Q: What does r2SCAN with HSE06 band edges give for YPt2 on Ga2AsP(001) (remark: this method failed its lab check)?
A: The electron barrier is 0.94 eV and the hole barrier is 0.87 eV.

Q: What does r2SCAN+rVV10 with HSE06 band edges give for R-3m Y2C(0001) on F-43m YPtSb(110) (remark: this method failed a lab check: a barrier's change between two metals on one substrate)?
A: The electron barrier is 0.70 eV and the hole barrier is -0.05 eV.

Q: What does r2SCAN+rVV10 with HSE06 band edges give for cubic HfC(100)/triclinic Fe3Al2Si3(001) (remark: this method failed a lab check: a barrier's change between two metals on one substrate)?
A: The electron barrier is 0.86 eV and the hole barrier is 0.14 eV.

Q: What does r2SCAN with HSE06 band edges give for ZnO(000-1) covered by Ni3Sb (remark: this method failed its lab check)?
A: The electron barrier is 0.51 eV and the hole barrier is 1.99 eV.

Task: estimate the r2SCAN with HSE06 band edges result for CdSe(000-1) covered by YPd3 (remark: this method failed its lab check).
Answer: electron barrier -0.29 eV and hole barrier 1.70 eV

Q: What does r2SCAN+rVV10 with HSE06 band edges give for P4/mmm MnIr(110) on Fm-3m LaN(100) (remark: this method failed a lab check: a barrier's change between two metals on one substrate)?
A: The electron barrier is -0.24 eV and the hole barrier is 0.88 eV.

Q: What does r2SCAN with HSE06 band edges give for β-Ga2O3(001) covered by YGa2 (remark: this method failed its lab check)?
A: The electron barrier is 0.16 eV and the hole barrier is 4.03 eV.

Q: What does r2SCAN with HSE06 band edges give for AlGaN2(10-10) covered by ScIr2 (remark: this method failed its lab check)?
A: The electron barrier is 2.15 eV and the hole barrier is 2.04 eV.

Q: What does r2SCAN+rVV10 with HSE06 band edges give for tetragonal Cr5B3(001)/monoclinic AlGa3N4(010) [wurtzite (11-20)] (remark: this method failed a lab check: a barrier's change between two metals on one substrate)?
A: The electron barrier is 1.08 eV and the hole barrier is 2.65 eV.

Q: What does r2SCAN+rVV10 with HSE06 band edges give for Rh(001) on ZrO2(001) (baddeleyite structure)?
A: The electron barrier is 1.76 eV.

Task: estimate the r2SCAN with HSE06 band edges result for YB12 on 6H-SiC(000-1) (remark: this method failed its lab check).
Answer: electron barrier 1.38 eV and hole barrier 1.53 eV

Q: What does r2SCAN+rVV10 with HSE06 band edges give for Cu3Au-type NbIr3(100)/tetragonal AlInAs2(001) [zincblende (100)] (remark: this method failed a lab check: a barrier's change between two metals on one substrate)?
A: The electron barrier is 0.63 eV and the hole barrier is 0.77 eV.

Task: estimate the hybrid DFT (HSE06) result for Te substituting for Ge or Si at the CoSi2(001)/Si0.5Ge0.5(001) interface (1.62·10¹⁴ at./cm²) (remark: a lone dopant may differ; an idealized interface; the same calculation in r2SCAN failed its lab check).
Answer: electron barrier 0.47 eV and hole barrier 0.46 eV

Q: What does r2SCAN with HSE06 band edges give for Ge(110) covered by Ru2P (remark: this method failed its lab check)?
A: The electron barrier is 0.37 eV and the hole barrier is 0.28 eV.

Task: estimate the r2SCAN with HSE06 band edges result for 4H-SiC(0001) covered by VPt3 (remark: this method failed its lab check).
Answer: electron barrier 1.91 eV and hole barrier 1.22 eV

Task: estimate the r2SCAN+rVV10 with HSE06 band edges result for a Ni(111) coating on BaO-terminated BaZrO3(001).
Answer: electron barrier 1.83 eV